Computed values

We ran GGA-PBEsol on ZrMoO4 [P21] (+3% uniaxial strain along [001]) and found that its electronic density of states near the Fermi level (within about 0.4 eV) is 0.361 states/eV per atom, its strain energy per atom is 6.358 meV per atom and its uniaxial stress (+ tensile, − compressive) is 6.652 GPa.
We ran r2SCAN meta-GGA on WTaO4 [No. 65] and found that its electronic density of states near the Fermi level (within about 0.2 eV) is 0.418 states/eV per atom.
We ran optB88-vdW on Ni2Co3Fe3 [No. 47] and found that its electronic density of states near the Fermi level (within about 0.2 eV) is 0.918 states/eV per atom, its DOS spin polarization near EF is -57.29 % and its maximum spin magnetic moment on a single atom is 2.626 Bohr magnetons.
We ran optB88-vdW on Cu2H2OS [No. 6] (biaxial ε∥ = +1.6%, (001) plane) (remark: doubtful: it relaxed to a cell whose proportions differ from the given one's by over 8%) and found that its strain energy per atom is 0.901 meV per atom and its mean biaxial stress (tension positive) is 0.845 GPa.